{"formula": "Pb4SnS3Se2", "sg": "I4mm", "xc": "DFT-PBEsol", "volume [Å³/atom]": 26.3}